Simulation summary

Ba2 Ga1 Mg4 Sn3 in P-4m2, uniaxially strained by +1.5% along [001]
functional: DFT-LDA
calculated band gap: 0.00 eV

Bi1 F5 Sr1 in Immm
functional: r2SCAN meta-GGA
volume: 21.2 Å³/atom

Ir8 Zr1 in I4/mmm
functional: DFT-LDA
density of states within about 0.2 eV of the Fermi level: 1.124 states/eV per atom

BaBiSe2F in P4/nmm, +0.5% uniaxial strain along [110]
functional: GGA-PBEsol
electron effective mass: 0.14 m_e

Co6 Ni1 Ru1 in P4/mmm
functional: AM05
density of states within about 0.2 eV of the Fermi level: 1.560 states/eV per atom
spin polarisation near the Fermi level: -24.52 %
largest spin moment on one atom: 1.655 μB

Ge1 Si5 in R32
functional: r2SCAN meta-GGA
elastic Debye temperature: 579.1 K

Al1 Co1 Cu5 in I4mm
functional: GGA-PBEsol
lattice constant a: 2.601 Å
lattice constant c: 24.14 Å
density: 8.207 g/cm³
mean distance to the nearest neighbour: 2.509 Å

Fe2 Si1 Ti1 in Fm-3m
functional: HSE06 hybrid DFT
volume: 11.1 Å³/atom

C in Ia-3
functional: r2SCAN meta-GGA
density: 3.567 g/cm³
mean distance to the nearest neighbour: 1.450 Å
lattice constant a: 4.473 Å
shortest distance from C to another atom: 1.450 Å
lab value: C (phase not stated): density = 3.52 g/cm³ (denser of two forms listed)

Cd3 Mg1 S3 Se1 in P4/mmm
functional: WC
density of states within about 0.2 eV of the Fermi level: 0.116 states/eV per atom

Al4 Hf1 O10 Zr1 in Amm2
functional: GGA-PBEsol
volume: 11.1 Å³/atom

Cr2 Hg1 N1 in Pmmn
functional: r2SCAN meta-GGA
density of states within about 0.2 eV of the Fermi level: 0.519 states/eV per atom
spin polarisation near the Fermi level: 30.33 %
largest spin moment on one atom: 3.133 μB